Simulation summary

We ran PBEsol+DMFT at 600 K on N₆Ti₅Zn (space group C2/m, monoclinic) and found that its magnetic-ion share of the DMFT DOS at the gap edge where that share is smaller (0 if gapless or if a wide band sets the gap) is 0.00 %.
When Fe₁₃Sn₃ (space group Pm-3m, cubic) (double counting: fixed, bands: r2scan, kelvin: 600) is calculated with r2SCAN+DMFT at 600 K with a fixed double counting, the magnetic-ion share of the DMFT DOS at the gap edge where that share is smaller (0 if gapless or if a wide band sets the gap) is 0.00 % and the DMFT average long-lived local moment per Fe atom is 1.72 μ_B.
We ran PBEsol+DMFT at 600 K with a fixed double counting on Be₁₄Mn₃Zr₂ (space group R-3m, rhombohedral) (double counting: fixed, kelvin: 600) and found that its magnetic-ion share of the DMFT DOS at the gap edge where that share is smaller (0 if gapless or if a wide band sets the gap) is 0.00 % and its DMFT average long-lived local moment per Mn atom is 0.90 μ_B.
We ran r2SCAN+DMFT at 600 K with a fixed double counting on Fe₄ScZr (space group F-43m, cubic) (double counting: fixed, bands: r2scan, kelvin: 600) and found that its magnetic-ion share of the DMFT DOS at the gap edge where that share is smaller (0 if gapless or if a wide band sets the gap) is 0.00 %.
When AlCFe₃ (space group R-3m, rhombohedral) (j: 0.41, double counting: fixed, bands: r2scan, kelvin: 600) is calculated with r2SCAN+DMFT at 600 K with J = 0.41 eV and a fixed double counting, the magnetic-ion share of the DMFT DOS at the gap edge where that share is smaller (0 if gapless or if a wide band sets the gap) is 0.00 %.
We ran r2SCAN+DMFT at 600 K on LaNi₃O₁₂Tc₄ (space group Im-3, cubic) (double counting: following, bands: r2scan, kelvin: 600) and found that its magnetic-ion share of the DMFT DOS at the gap edge where that share is smaller (0 if gapless or if a wide band sets the gap) is 0.00 %.
We ran PBEsol+DMFT at 600 K with U = 6.5 eV on MnO₄Ti₂ (space group P4₁, tetragonal) (u: 6.5, double counting: following, bands: pbesol, kelvin: 600) and found that its magnetic-ion share of the DMFT DOS at the gap edge where that share is smaller (0 if gapless or if a wide band sets the gap) is 88 %.
When Mn₆TaTi (space group Pmm2, orthorhombic) (double counting: fixed, bands: r2scan, kelvin: 600) is calculated with r2SCAN+DMFT at 600 K with a fixed double counting, the magnetic-ion share of the DMFT DOS at the gap edge where that share is smaller (0 if gapless or if a wide band sets the gap) is 0.00 %.
We ran r2SCAN+DMFT at 600 K with a fixed double counting on Li₂MgSb₂Te₃Ti₃ (space group P6₃mc, hexagonal) (double counting: fixed, bands: r2scan, kelvin: 600) and found that its magnetic-ion share of the DMFT DOS at the gap edge where that share is smaller (0 if gapless or if a wide band sets the gap) is 0.00 %.
We ran PBEsol+DMFT at 600 K with a fixed double counting on FeCo4Al (space group C2/m) and found that its magnetic-ion share of the DMFT DOS at the gap edge where that share is smaller (0 if gapless or if a wide band sets the gap) is 0.00 % and its DMFT average long-lived local moment per Fe atom is 2.37 μ_B.
We ran r2SCAN+DMFT at 600 K with a fixed double counting on Co3Pd2Cu4H5 (space group I4/mmm) (double counting: fixed, bands: r2scan, kelvin: 600) and found that its magnetic-ion share of the DMFT DOS at the gap edge where that share is smaller (0 if gapless or if a wide band sets the gap) is 0.00 %.
We ran PBEsol+DMFT at 600 K with a fixed double counting on Ta2FeB2 (space group P4/mbm) (double counting: fixed, bands: pbesol, kelvin: 600) and found that its magnetic-ion share of the DMFT DOS at the gap edge where that share is smaller (0 if gapless or if a wide band sets the gap) is 0.00 %.